Simulation summary

zinc monoxide, defect pair of the zinc vacancy and a silicon atom occupying a zinc lattice site (VZn–SiZn), charge +1, spin 1/2, about C1 symmetry, nucleus: Zn with 4 O at 1.93 to 2.01 Å, 2.01 Å from the atom with the most spin by DD-PBE0 on HSE06 geometries (remark: the isotropic part lacks core polarization) -> isotropic ⁶⁷Zn hyperfine coupling a -17.5 MHz, axial ⁶⁷Zn hyperfine coupling b (A∥ = a + 2b) 2.25 MHz
monoclinic indium gallium zinc oxide (space group P2/m), defect pair of a zinc antisite on the gallium site and a tin atom occupying an indium lattice site (ZnGa–SnIn), Ga and Zn ordered in rows, charge +1, spin 1/2, on the In site with 6 O at a mean 2.19 Å, about Cs symmetry, nucleus: Zn with 4 O at 1.97 Å, part of the defect, 2.52 Å from the atom with the most spin by r2SCAN on HSE06 geometries (remark: the isotropic part lacks core polarization) -> isotropic ⁶⁷Zn hyperfine coupling a -18.0 MHz, axial ⁶⁷Zn hyperfine coupling b (A∥ = a + 2b) 3.76 MHz